Simulation summary

When the elementary step RuCl2(CO)3* → RuCl(CO)3* + Cl* on the Al-terminated (100) surface of RuAl at a preadsorbed Al coverage of 14.9 nm⁻² (slab area 1.07 × 10⁻¹⁴ cm² per cell) is calculated with rev-vdW-DF2 (remark: this method missed its lab check on clean surfaces' barriers; the layer is metastable; a lower path, on which other bonds change too, may exist), the transition-state energy relative to the gas-phase reactant is -3.70 eV.

When an O atom (bonded to 2 Ga and 1 Zn; 3.37 Å from the defect) at an O vacancy holding one H (charge +1; as H on metal; the missing O was bonded to 1 Ga and 3 Zn; nearest metals Zn at 1.9 Å, Zn at 1.9 Å, Ga at 2.0 Å, Zn at 2.4 Å and Zn at 3.7 Å) in a-Ga-Zn-O (cation ratio Ga:Zn = 1:1) is calculated with r2SCAN (remark: not checked against measurements; a learned potential made the glass; without the cell's charged background, about 0.2 eV higher per unit of positive charge; with the core hole its sign may differ), the initial-state contribution to the O 1s binding energy shift from the average over O atoms in the defect-free film is 0.57 eV and the initial-state O 1s core-level shift (CLS) from the same atom's binding energy in the pristine structure is 0.23 eV.

We ran harmonic transition-state theory on optB88-vdW//rev-vdW-DF2 on the reaction Pt(PF3)* → Pt* + PF3* on Si-terminated PtSi(011) (axes b < a < c) precovered with 10.1 Si per nm² (1.58 nm² cell) (remark: the same calculation in rev-vdW-DF2 missed its lab check on clean surfaces' barriers; the saddle has no imaginary mode on a rigid slab) and found that its log10(k_f/s⁻¹) at 200 °C is 0.0, its log10(k_f/s⁻¹) at 300 °C is 2.4 and its log10(k_f/s⁻¹) at 400 °C is 4.1.

We ran a mean-field microkinetic model on RPBE//rev-vdW-DF2 (worse than guessing on published processes) on the Pt(CH3)2(CO)2/N2O thermal ALD process for Pt on Pt(111) (doses: 10 Pa for 2 s then 100 Pa for 10 s, with 5 s purges) (remark: this model missed its lab check; the model has no sink for the precursor's carbon, so any that stays limits growth; saturation is unsure, as dense layers rebuild the surface; no growth of Pt, with solid C favoured; that may be false, as this functional puts deposition too far uphill) and found that its net Pt gain per ALD cycle at a substrate temperature of 100 °C is 0.00 atoms/nm², its net Pt gain per ALD cycle at a substrate temperature of 200 °C is 0.00 atoms/nm², its net Pt gain per ALD cycle at a substrate temperature of 300 °C is 0.00 atoms/nm² and its net Pt gain per ALD cycle at a substrate temperature of 400 °C is 0.0056 atoms/nm².

We ran rev-vdW-DF2 on [CH3][N]1[SiH]2[N]([CH3])[C]12[CH3] adsorbed on Ni(111) (remark: some starts fell apart, so it may be short-lived) and found that its closest Si(ads)–Ni(surf) contact is 2.20 Å, its closest H(ads)–Ni(surf) contact is 1.57 Å, its length of the longest C-N bond within the adsorbed species is 1.44 Å, its N–Si bond length in the adsorbate is 1.86 Å, its Si–H bond length in the adsorbate is 1.74 Å and its Si–C bond length in the adsorbate is 2.32 Å.

When an H atom (neighbours Zn at 1.61 Å (which has 3 O), Zn at 1.62 Å (3 O); nearest O at 2.69 and 2.83 Å) at interstitial H (charge -1; as H on metal; nearest metals Zn at 1.6 Å, Zn at 1.6 Å, Ga at 3.0 Å, Zn at 3.5 Å and Zn at 3.6 Å) in a-Ga-Zn-O (cation ratio Ga:Zn = 1:2) is calculated with LAK on r2SCAN geometries (remark: such values missed their lab check, which had only other elements; a learned potential made the glass; usually not the lowest form at this charge; includes a lasting rearrangement of the glass), the nuclear quadrupole coupling constant C_Q of ²H is 0.085 MHz and the quadrupolar asymmetry parameter η_Q is 0.33.

When P_W in a-W50Si20N30 (mean value over the sites sampled) is calculated with PBEsol on r2SCAN geometries (remark: not checked against measurements; a learned potential made the glass; some hops don't start from their lowest state; sites were chosen for an easy hop of the host's atom), the activation barrier for a jump into an adjacent vacant W site is 0.75 eV.

When the reaction CH3CH2OH* → CH3CHOH* + H* on Ru(0001) precovered with 2.0 CH2CHCHCH2 per nm² (1.02 nm² cell) is calculated with harmonic transition-state theory on RPBE//rev-vdW-DF2 (remark: any barrier to entering the layer is left out), the log₁₀ of the reaction probability per gas-surface collision at 300 °C, without blocking by the layer is -13.7.

We ran HISS on a V_S–N pair near the amorphous HfO2/1L MoS2 heterointerface (z = 1.5 Å into the MoS2 monolayer, with z = 0 at interface 1) (remark: one site in one model; a nearby site is lower; a lower state of another sort isn't counted; a broken-symmetry spin state; not checked against measurements) and found that its binding energy E_b referenced to an isolated N atom, positive for a bound state, with the defect charge unchanged at -1 is 5.69 eV.

We ran r2SCAN+rVV10 on the reaction HfI3* + F* + SiI4(g) → HfI4* + SiFI3(g) at a top Hf atom (originally bonded to 6 F) on amorphous HfOF2 (1.39 nm² cell) (remark: not checked against measurements; a state may be metastable; one site of one small amorphous model) and found that its reaction energy of the ligand uptake step is 0.21 eV.

We ran r2SCAN+rVV10 on a near-interface V_O–H complex for a-Al2O3 on SnO(001) (in the amorphous Al2O3, 1.1 Å away from interface 1) (remark: one site in one model; a nearby site is lower; a lower state of another sort isn't counted; not checked against measurements) and found that its ΔE(passivation) with H2 molecules as the source or sink of atoms, for ε_F at midgap in SnO (negative values exothermic) is -0.99 eV.

When amorphous Si2N2O with one added Y atom (Fermi level in the centre of the gap) is calculated with r2SCAN (remark: not checked against measurements; a learned potential made the glass; the guest binds to a flaw of the glass in some cells), the preferred charge state is 1 e.

We ran LAK ΔSCF on r2SCAN geometries on an O atom (neighbours Ga at 1.93 Å (which has 4 O), Zn at 1.97 Å (4 O), Ga at 2.00 Å (4 O), In at 2.21 Å (5 O); 2.47 Å from the defect) at an O vacancy (charge +2; the missing O was bonded to 2 In, 1 Ga and 1 Zn; nearest metals Ga at 2.0 Å, In at 2.1 Å, Zn at 2.2 Å, In at 2.2 Å and In at 3.4 Å) in amorphous In-Ga-Zn oxide (In:Ga:Zn = 3:2:1) (remark: not checked against measurements; a learned potential made the glass; without the cell's charged background, about 0.2 eV higher per unit of positive charge) and found that its ΔE_B(O 1s) with respect to the pristine-film O average is 1.29 eV.

When the vapor-phase ligand metathesis of GeCl4 with GeH4 giving GeHCl3 and GeH3Cl is calculated with ωB97M-V//ωB97X-D3(BJ) (remark: not checked against measurements), the Δ‡H at 298 K (singlet PES, referenced to separated reactants) is 184.3 kJ/mol.

When the gas-phase conversion of Mo(CH3O)Cl3 to Mo(CH3O)2Cl2 via protonolysis by CH3OH with release of HCl is calculated with transition-state theory with Eckart tunneling on ωB97M-V//ωB97X-D3(BJ) (remark: this method missed its lab check on rates; overstated, as the saddle lies below the reactants), the log₁₀ of the rate coefficient in cm³ molecule⁻¹ s⁻¹ at 100 °C in the high-pressure limit is -13.2, the log₁₀ of the rate coefficient in cm³ molecule⁻¹ s⁻¹ at 200 °C in the high-pressure limit is -13.5, the log₁₀ of the rate coefficient in cm³ molecule⁻¹ s⁻¹ at 300 °C in the high-pressure limit is -13.7 and the log₁₀ of the rate coefficient in cm³ molecule⁻¹ s⁻¹ at 400 °C in the high-pressure limit is -13.8.

We ran r2SCAN on Ag (space group Fm-3m) (in tension along [100], other stresses relaxed) (remark: past the first instability in r2SCAN) and found that its ε_trans (⊥ load, ⊥ [010]) at ε_axial = +12.5% is -3.9 %, its ε_trans (⊥ load, ⊥ [010]) at ε_axial = +15% is -4.4 %, its ε_trans (⊥ load, ⊥ [010]) at ε_axial = +17.5% is -4.9 %, its ε_trans (⊥ load, ⊥ [010]) at ε_axial = +20% is -5.2 %, its ε_trans (⊥ load, ⊥ [010]) at ε_axial = +22.5% is -5.6 % and its ε_trans (⊥ load, ⊥ [010]) at ε_axial = +25% is -5.8 %.